First-principles data

SiO2 on Si(001), O dangling bond (backed by one Si) with added CH3 (charge 0; 4.8 Å into the amorphous SiO2 from the interface; nearest its centre are C at 0.1 Å, H at 1.1 Å and H at 1.1 Å) in a stack
functional: PBEsol on HSE06 geometries
remark: atoms' shifts narrowly missed their lab check; one small model of the interface
initial-state O 1s binding-energy shift caused by the defect (one atom 1.4 Å from the defect's centre): 0.20 eV
initial-state Si 2p binding-energy shift caused by the defect (one atom 2.6 Å from the defect's centre): 0.08 eV
initial-state O 1s binding-energy shift caused by the defect (one atom 2.9 Å from the defect's centre): 0.05 eV
initial-state O 1s binding-energy shift caused by the defect (one atom 3.0 Å from the defect's centre): 0.07 eV
initial-state O 1s binding-energy shift caused by the defect (one atom 3.2 Å from the defect's centre): 0.01 eV
initial-state O 1s binding-energy shift caused by the defect (one atom 3.4 Å from the defect's centre): 0.16 eV

wurtzite AlN in P63mc, Ge on Al's site next to interstitial H, charge -1, spin 1/2, about Cs symmetry, nucleus: N with 3 Al at 1.85 to 1.89 Å and 1 Ge at 2.01 Å, 2.01 Å from the atom with the most spin, mean of 2 alike
functional: HSE06
remark: this charge is never the stable one
net p spin on the atom (in its PAW sphere): 0.060 electrons

Bi atom occupying an Hf site in amorphous Hf41Si11N48, averaged over sites
functional: RPBE on r²SCAN geometries
remark: not checked against measurements; a learned potential made the glass; only 2 sites gave a value; sites were chosen for an easy hop of the host's atom
binding energy to a neighbouring Hf vacancy (positive if they attract): -0.26 eV
activation energy of the vacancy hop relative to Hf's own (barrier difference less binding): -0.36 eV

4H-silicon carbide, F_i–Si_C center, at the k site of the C sublattice, magnetization 1 μB (charge state +2) and 0 μB (charge state +1), metastable geometry in charge state +2
functional: DD-r²SCAN
remark: one charge is never the lowest (negative U); such values missed their lab check
relaxation energy (charge +2, from the geometry of charge +1): 0.36 eV
Huang Rhys factor (charge +2, from the geometry of charge +1): 7.9
effective phonon energy (charge +2, along the +2/+1 configuration coordinate): 38 meV
relaxation energy (charge +1, from the geometry of charge +2): 0.42 eV
Huang Rhys factor (charge +1, from the geometry of charge +2): 8.6
effective phonon energy (charge +1, along the +2/+1 configuration coordinate): 41 meV

wurtzite zinc oxide in P63mc, S_O–Cu_Zn center, charge 0, spin 1/2, about Cs symmetry, nucleus: S with 1 Cu at 2.22 Å and 3 Zn at 2.25 to 2.26 Å, part of the defect, 2.22 Å from the atom with the most spin
functional: HSE06
remark: the isotropic part lacks core polarization
principal ³³S hyperfine value (smallest in size): 23.5 MHz
principal ³³S hyperfine value (middle in size): 23.6 MHz
principal ³³S hyperfine value (largest in size): 60.3 MHz

B-Nb2O5 in C2/c, interstitial Ag
functional: r²SCAN with HSE06 band edges
remark: a further charge may be stable; a lower state may be missing
highest stable charge: 5 e
lowest stable charge: 0.00 e

dissociation of adsorbed Si3H8 into adsorbed SiH3SiH2SiH2 and H on CH2CHCH2-precovered Co/Si-terminated CoSi(100) (3.4 CH2CHCH2/nm²), cell cross-section 1.17 nm^2
functional: RPBE//rev-vdW-DF2
remark: the layer rearranges into a higher form than its reference, and a lower one may exist; it may split as it lands; the reactant is unbound in this method, so this means little; the top lies below the separated reactants or products
activation barrier from the adsorbed reactant: 0.07 eV

hydroxylated monoclinic HfO2(-111) with 2.3 terminal and 2.3 bridging OH/nm², reaction O-H* + O-Zr(OH)3* → (O)2Zr(OH)2* + H2O (condensation; following O-H* + ZrCl4 → O-ZrCl3* + HCl and then O-ZrCl3* + H2O → O-ZrCl2(OH)* + HCl and then O-ZrCl2(OH)* + H2O → O-ZrCl(OH)2* + HCl and then O-ZrCl(OH)2* + H2O → O-Zr(OH)3* + HCl; the grafted Zr is bonded to two O and one OH of the surface), periodic surface cell, 1.31 nm²
functional: ωB97M-V//r²SCAN+rVV10
remark: not checked against measurements
reaction energy (to the separated products): 2.20 eV
reaction energy (to the separated products, at the best site found): 1.98 eV
reaction energy (to the adsorbed products, before desorption): 0.91 eV
desorption energy of the gaseous product: 1.29 eV

amorphous In-Zn oxide (In:Zn = 1:3), Zn atom (bonded to 4 O; 2.79 Å from the defect) at interstitial H (charge +1; as a hydroxyl; nearest metals Zn at 2.3 Å, Zn at 2.4 Å, Zn at 2.5 Å, Zn at 2.8 Å and In at 3.3 Å)
functional: HSE06 on r²SCAN geometries
remark: such values missed their lab check; a learned potential made the glass; includes a lasting rearrangement of the glass; the sign means little, as η is near 1
quadrupole coupling C_Q of ⁶⁷Zn: 25.8 MHz

SiHI2–H bond-breaking step SiH2I2* → SiHI2* + H* on Si-terminated t-WSi2(112) with 9.6 CO nm⁻² preadsorbed, cell cross-section 1.24 nm^2
functional: harmonic transition-state theory on r²SCAN+rVV10//rev-vdW-DF2
remark: the same calculation in rev-vdW-DF2 missed its lab check on clean surfaces' barriers; the layer has a lower arrangement that the search missed; the surface itself rearranges; counts from the reactant's rearranged layer; the search may have missed a lower arrangement of the layer; may include a further rebuilding of the surface; the layer is metastable; only an estimate, as no saddle converged
log10 of the reaction probability per collision from the gas (300 °C, if the layer doesn't block it): -18.6

Si(100)-2×1 slab with the dangling bond of every dimer atom saturated by one H, reaction Si-H* + Si(NMe2)4 → Si-Si(NMe2)3* + HNMe2 (ligand exchange on a hydrogen-ended surface), slab area 1.18 nm² per cell
functional: HSE06-D3(BJ)//r²SCAN+rVV10
remark: its k-points omit Γ, so the gap may be too wide
theoretical gap of the thin slab with its surface states (before the step): 2.12 eV
highest occupied level of the slab (before the step, relative to vacuum): -5.50 eV
lowest unoccupied level of the slab (before the step, relative to vacuum): -3.38 eV
theoretical gap of the thin slab with its surface states (after the step, with any gaseous product gone): 2.12 eV
highest occupied level of the slab (after the step, with any gaseous product gone, relative to vacuum): -4.98 eV
lowest unoccupied level of the slab (after the step, with any gaseous product gone, relative to vacuum): -2.86 eV

uncovered (111) face of rhodium, band of the symmetric Rh-Si stretch of Si bonded to three Rh (one mode per cell) at the reacting site after the step SiH3* → SiH2* + H* (earlier: SiH4 dissociates at its bond to H), supercell cross-section 1.0 nm²
functional: rev-vdW-DF2
remark: two H had left the Si atom beforehand, which the equation doesn't show; the product may have lower forms
mean length of the stretching bonds: 2.324 Å

tungsten (W) in Pm-3n, A15 phase, pure shear stress on the (001) plane in the [110] direction
functional: r2SCAN
stiffness of the softest long-wavelength acoustic wave (at 17.5% shear strain): 74.3 GPa
stiffness of the softest long-wavelength acoustic wave (at 24.5% shear strain): 28.3 GPa

N on O's site near the interface of amorphous HfO2 on amorphous InGa3Zn2O8, 2.3 Å into the amorphous InGa3Zn2O8 from interface 1
functional: HSE06
remark: one site in one model; shallow levels aren't counted; includes a wider rearrangement of the stack; a more oxidized form may be more stable; its depth differs with its charge
stable charge with the Fermi level at the VBM of amorphous InGa3Zn2O8: 5 e
stable charge with the Fermi level at the CBM of amorphous InGa3Zn2O8: -1 e

zirconium diboride (ZrB2) in P6/mmm, La_Zr
functional: RPBE on r²SCAN geometries
remark: not checked against measurements; may not be converged with the cell's size
solution energy (against bulk La and bulk Zr): 4.06 eV

amorphous gallium zinc oxide with an atomic Ga:Zn ratio of 1:5, O atom (bonded to 4 Zn at 1.81 to 2.41 Å), pristine, quenched model 7
functional: r2SCAN
remark: such values missed their lab check; a learned potential made the glass
quadrupole coupling C_Q of ¹⁷O: 3.66 MHz
field-gradient asymmetry η: 0.68

α-cristobalite SiO2(101) with 4.9 Si-H per nm², one impact of a neutral 25 eV Ar atom, incident along the normal, aimed at a point 0.1 Å from the highest Si atom, on a line that passes 0.68 Å from H 1.3 Å above the top and 0.10 Å from Si at the top, slab at 0 K, at the moment of the greatest force on the projectile
functional: r²SCAN molecular dynamics
remark: one trajectory, not a mean
force on the projectile: 35.0 eV/Å
distance from the projectile to the nearest Si atom: 1.56 Å
depth of the projectile (below the host's highest atom, negative above it): -1.20 Å

amorphous SiOₓ with x = 1.5 (modelled as Si44O66), reaction Si-O + NH3 → Si-NH2 + H-O of one molecule with one Si-O bond, at one 1.64 Å bond picked for a low transition state, with the attacked Si bonded to 3 O and 1 Si, and the leaving O to 2 Si at an angle of 141° to the bond
functional: transition-state theory on r²SCAN+rVV10
remark: not checked against measurements; the glass is a bond-switching model; may be several orders of magnitude too high; no tunnelling or back reaction
log10 of the rate constant in s⁻¹ (once the molecule is beside the bond, 25 °C): -2.6
log10 of the rate per bond in s⁻¹ (in equilibrium with the gas at 1 bar, 25 °C): -3.7

ZrO2 + 6.25 at.% Er (cation basis), orthorhombic Pbca, antipolar, with 1.56% of O sites empty to balance the dopant charge, polar-phase (001) in-plane lattice, ε∥ = -2%, this phase in its lowest-energy epitaxial orientation, single quasirandom Zr30Er2O63 supercell
functional: LDA
remark: not checked against measurements
shortest edge of the pseudocubic cell: 4.930 Å
middle edge of the pseudocubic cell: 5.115 Å
longest edge of the pseudocubic cell: 5.231 Å

amorphous In-Ga-Zn-O (In:Ga:Zn = 2:1:2), O atom (bonded to 1 In and 3 Zn; 3.34 Å from the defect) at interstitial H (charge +1; as a hydroxyl; nearest metals Zn at 2.5 Å, Zn at 2.6 Å, In at 2.8 Å, In at 2.8 Å and In at 3.2 Å)
functional: HSE06 on r²SCAN geometries
remark: such values missed their lab check; a learned potential made the glass; includes a lasting rearrangement of the glass
quadrupole coupling C_Q of ¹⁷O: -3.06 MHz

β-phase Si3N4 (0001) surface with areal densities of 6.0 NH2/nm² and 6.0 NH/nm², band of the N-H stretch of hydrogen-bonded NH bonded to two Si (one mode per cell) at the reacting site after the step N-H* + HfI4 → N-HfI3* + HI, supercell cross-section 1.5 nm²
functional: rev-vdW-DF2
remark: the product may have lower forms
mean length of the stretching bonds: 1.047 Å

fluorinated rutile TiO2(110) surface with 5.2 terminal and 5.2 bridging F atoms per nm², etch step *TiF2 + *O + HF(g) + H2O(g) → *TiF2-F + *O-H + H2O(g) (HF splitting its H-F bond over TiF2 and O, with H2O as the proton's relay), site with one Ti having initial d(Ti–O) = 1.86, 1.90, 1.90, 2.02 Å and d(Ti–F) = 1.97, 1.97 Å, cell area 1.15 nm²
functional: r²SCAN+rVV10
remark: not checked against measurements; sensitive to the slab's thickness; the product is barely a minimum; the surface is metastable, as it has a lower form
reaction energy (from the separated reactants to the adsorbed products, before desorption): -0.26 eV

4H-SiC (P63mc) with O on 2.78% of the Si sites (1.3×10²¹ cm⁻³), periodic array of neutral dopants, site beside 4 C (hexagonal), at the undoped r2SCAN lattice, site symmetry m, no spin-orbit coupling
functional: r2SCAN
remark: not checked against measurements; another form is close in energy, and other methods may prefer it; one dopant per cell can't show mixed charge states
number of free carriers per dopant in the host's bands: 0.00

the gas-phase dissociation CoCp(CO)(NCMe)⁺ → CoCp(NCMe)⁺ (rearranged) + CO, NCMe: acetonitrile
functional: ωB97M-V//ωB97X-D3(BJ)
remark: not checked against measurements; the double hybrid and the other functionals disagree
dissociation energy at 0 K: 0.96 eV

aqueous cleavage of the Si-O bond of Si-OH at a corner of the cube Si8O12, whose other corners bear H (a cluster model of SiO2) by H3PO4, 3 added explicit waters, c(etchant) = 1 mol/L, along the associative path
functional: ωB97M-V/SMD//B3LYP-D4
remark: this method missed its lab check; a structure keeps a stray imaginary mode; the vibrations don't confirm a saddle
Gibbs energy of the second transition state relative to the separated reactants (3 H transfers, 25 °C): 79.7 kJ/mol

amorphous In-Zn oxide (In:Zn = 5:1), Zn atom (bonded to 4 O; 2.38 Å from the defect) at interstitial H (charge +1; as a hydroxyl; nearest metals Zn at 2.4 Å, In at 2.7 Å, In at 2.8 Å, In at 3.0 Å and In at 3.5 Å)
functional: r2SCAN
remark: not checked against measurements; a learned potential made the glass; without the cell's charged background, about 0.2 eV higher per unit of positive charge; with the core hole its sign may differ
initial-state Zn 1s binding-energy shift (relative to its element's mean in the defect-free film): 0.15 eV
initial-state Zn 1s binding-energy shift (relative to the same atom without the defect): 0.23 eV

zinc blende gallium arsenide, B_Ga–As_Ga center, charge +2, Cs symmetry, local vibrational mode: the 3rd highest of 3
functional: HSE06 at r²SCAN's lattice
harmonic wavenumber (64-site cell, one k-point): 451 cm-1

niobium trialuminide (NbAl3) in I4/mmm, Ge_Al, energetically preferred site among the inequivalent ones
functional: optB86b-vdW on r²SCAN geometries
remark: not checked against measurements
solution energy (against bulk Ge and bulk Al): 0.39 eV

reaction Mo(CH2CHCH2)Cp(CO)2* → MoCp(CO)2* + CH2CHCH2* on Mo(110) precovered with 9.1 NH per nm², cell cross-section 1.75 nm^2
functional: rev-vdW-DF2
remark: this method missed its lab check on clean surfaces' barriers; the layer has a lower arrangement that the search missed; the layer rearranges into a higher form than its reference, and a lower one may exist; the barrier may be far too high, as the top wasn't joined to the reactant; no saddle, as the path falls straight to the products
energy of the proposed path's top above the adsorbed reactant: 0.26 eV
energy of the proposed path's top relative to the gas-phase reactant: -2.77 eV

dissociation of adsorbed SiH2Cl2 into adsorbed SiHCl2 and H on CH2CHCH2-precovered Ni/Si-terminated NiSi(111) (1.7 CH2CHCH2/nm²), cell cross-section 1.16 nm^2
functional: harmonic transition-state theory on r²SCAN+rVV10//rev-vdW-DF2
remark: the same calculation in rev-vdW-DF2 missed its lab check on clean surfaces' barriers; the saddle is mainly another motion than the bond's breaking
log10 of the forward rate constant in s⁻¹ (200 °C): 10.9
log10 of the forward rate constant in s⁻¹ (300 °C): 11.0
log10 of the forward rate constant in s⁻¹ (400 °C): 11.1
log10 of the backward rate constant in s⁻¹ (300 °C, per site at unit coverages): -1.4
log10 of the reaction probability per collision from the gas (300 °C, if the layer doesn't block it): -1.2

the aqueous conversion of [Ge(H2PO4)(H2O)3]⁺ (seesaw, singlet, ligand bound by 1 phosphoryl O, protonated at phosphoryl O ×2) to [Ge(H3PO4)(OH)(H2O)]⁺ (trigonal pyramidal, singlet, ligand bound by 1 phosphoryl O, protonated at phosphoryl O ×3), balanced by liquid water; ligand, in any protonation state: phosphate
functional: ωB97M-V/SMD//B3LYP-D4 with no outer waters
remark: not checked against measurements
standard Gibbs energy change at 25 °C: -4.0 kJ/mol

uncovered (100) face of copper, C atom (in C5H5; bonded to H and 2 C, and to 2 Cu of the surface) of reacted MgCp2 (split into C5H5Mg (on Cu) and C5H5 (on Cu)), surface concentration Γ = 0.99 nm⁻²
functional: r²SCAN ΔSCF on r²SCAN+rVV10 geometries
remark: its lab check passed, but had no case like this; other products may be lower
core-level C 1s binding energy (from the Fermi level, calibrated to one measured line): 284.29 eV